r²SCAN molecular dynamics predicts that the recoil ejection of O from the surface of non-crystalline Si₂N₂O carrying NH₂ (1.7 per nm²), OH (3.4 per nm²) and NH (3.4 per nm²) (PKA: O with 2 O–Si bonds to the surface, depth from topmost atom: 2.79 Å, E_PKA = 17.06 eV, direction: outward normal, cell: 1.18 nm², temperature: 0 K, one trajectory) (remark: a learned potential made the glass) has a force pulling the O back (at 3.79 fs) of 3.84 eV/Å, a force pulling the O back (at 7.83 fs) of 8.67 eV/Å, a force pulling the O back (at 11.72 fs) of 10.31 eV/Å, a force pulling the O back (at 17.81 fs) of 4.77 eV/Å, a force pulling the O back (at 25.45 fs) of 1.40 eV/Å and a force pulling the O back (at 33.88 fs) of 0.98 eV/Å.
r²SCAN molecular dynamics gives the recoil ejection of O from the surface of fluorinated monoclinic HfO₂(1̄11) surface with 18.3 F atoms per nm² (PKA: O with 4 O–Hf bonds to the surface, depth from topmost atom: 2.94 Å, E_PKA = 18.95 eV, direction: outward normal, cell: 1.31 nm², temperature: 0 K, one trajectory) a force pulling the O back (at 3.61 fs) of 5.48 eV/Å, a force pulling the O back (at 7.53 fs) of 10.58 eV/Å, a force pulling the O back (at 11.42 fs) of 9.85 eV/Å, a force pulling the O back (at 17.45 fs) of 5.05 eV/Å, a force pulling the O back (at 24.92 fs) of 2.60 eV/Å and a force pulling the O back (at 35.44 fs) of 1.69 eV/Å.
r²SCAN molecular dynamics gives the recoil ejection of O from the surface of initially bare Cu(111), then modified (added O: 9.1 per nm²) (kick along the outward normal to the O atom, which has 4 O-Cu bonds to the surface and lies 1.45 Å below the highest atom, 0.66 nm² cell at 0 K, one trajectory after a recoil of 7.426 eV) a force pulling the O back (at 57.93 fs) of 0.56 eV/Å, a force pulling the O back (at 70.76 fs) of 0.33 eV/Å and a force pulling the O back (at 86.72 fs) of 0.07 eV/Å.